Within rev-vdW-DF2, ferrous selenide (F-43m, no. 216) (remark: not the ground state) is found to have a magnetic moment per atom of 0.31 μ_B/atom.

Within DFT-PBEsol, NbAg (Cmmm) (on the lattice of MoAg) is found to have a K0 of 215 GPa.

Within DFT (LDA), ordered Sn0.5Ge0.5O (Cm, no. 8) is found to have an electron band mass of 0.33 m_0.

Within DFT-PBEsol, ordered Ga0.75Al0.25As (I-42m, no. 121) is found to have a calculated direct gap Eg,dir of 0.746 eV. Experimentally, Ga0.75Al0.25As (alloy, F-43m) has a band gap of 1.81 eV (film, 300 K, direct, reflectivity).

KNaLi2Se2 (P4mm) was studied in DFT-PBE, where its ΔEf equals -1.18 eV per atom.

Within optB88-vdW, SnC5 (tin carbide) (P3m1, no. 156) is found to have a calculated band gap of 0.00 eV.

Within GW (G0W0 from PBEsol), ordered Sc0.5Al0.5N (P4/mmm, no. 123) is found to have a calculated band gap of 1.77 eV.

PbCaTi2O6 (lead calcium titanium oxide) (P4/mmm, no. 123) (P = 4.5 GPa) was studied in PET-OMat-S (machine-learned potential), where its volume equals 11.8 Å³/atom.